{"compound": "KBBr3", "space_group": "P2_1/c, no. 14", "method": "HSE", "calculated band gap [eV]": 5.55}
{"compound": "LiHBrCl", "space_group": "Cm", "method": "r2SCAN+rVV10 shifted to the HSE06 gap", "refractive index at long wavelengths": 1.65, "electronic permittivity": 2.71, "refractive index at 589 nm": 1.67, "birefringence at long wavelengths": 0.177, "birefringence at 589 nm": 0.191, "Abbe number": 41}